Within r2SCAN, an O atom (bonded to 1 In and 3 Zn; 2.42 Å from the defect) at an O vacancy (charge +2; the missing O was bonded to 2 Ga and 1 Zn; nearest metals Ga at 1.6 Å, Zn at 1.9 Å, Zn at 2.5 Å, Ga at 2.8 Å and Zn at 3.1 Å) in amorphous-phase InGaZnO4 (remark: such values missed their lab check; a learned potential made the glass; includes a lasting rearrangement of the glass) is found to have a quadrupole coupling C_Q of ¹⁷O of -2.02 MHz and a field-gradient asymmetry η of 0.43.